Computed values

At the r2SCAN+rVV10 level, CaCd2Te3 (Cc, No. 9) shows an enthalpy of formation of -0.85 eV per atom.
At the DFT-r2SCAN level, Hf4ON (P2_1/c, No. 14) shows an enthalpy of formation of -1.62 eV per atom.
At the DFT-r2SCAN level, Ca2SiO4 (dicalcium silicate) (Imma, No. 74) shows an enthalpy of formation of -3.19 eV per atom. In the lab, Ca2SiO4 (phase not stated) shows a formation enthalpy of -539 kcal/mol (298 K).
At the r2SCAN+rVV10 level, LaSnO (P4/nmm, No. 129) shows an enthalpy of formation of -2.40 eV per atom.
According to DFT-r2SCAN, Co8GaGe7 (R3, No. 146) has an enthalpy of formation of -0.06 eV per atom.
At the DFT-r2SCAN level, TlTa3O9 (P2_1/m, No. 11) shows an enthalpy of formation of -2.63 eV per atom.
According to r2SCANh, Ca2LaTaO6 (Pc, No. 7) has an enthalpy of formation of -3.46 eV per atom.
At the DFT-r2SCAN level, Ba2Pd2Sn (Immm) (no spin) shows an enthalpy of formation of -0.70 eV per atom.
According to DFT-r2SCAN, Sc4TaRu5 (R-3m, No. 166) has an enthalpy of formation of -0.64 eV per atom.
At the DFT-r2SCAN level, Cd2ZnO3 (Imm2, No. 44) shows an enthalpy of formation of -1.30 eV per atom.
At the DFT-r2SCAN level, Ti9GeO20 (C2/m, No. 12) shows an enthalpy of formation of -3.15 eV per atom.
At the DFT-r2SCAN level, La2(CN2)3 (C2/m, No. 12) shows an enthalpy of formation of -0.92 eV per atom. As measured, La2(CN2)3 (phase not stated) has a formation enthalpy of -229 kcal/mol (298 K).